Simulation summary

BaMo3As3 in P63/m was studied in r2SCAN, where its Ba-5d N(EF) per eV per Ba atom equals 0.22, its Mo-4d N(EF) per eV per Mo atom equals 0.80, its As-4s N(EF) per eV per As atom equals 0.009 and its As-4p N(EF) per eV per As atom equals 0.49.

NiPd3Se6 in R3 was studied in r2SCAN, where its Ni-3d N(EF) per eV per Ni atom equals 0.58, its Pd-4d N(EF) per eV per Pd atom equals 0.37 and its Se-4p N(EF) per eV per Se atom equals 0.41.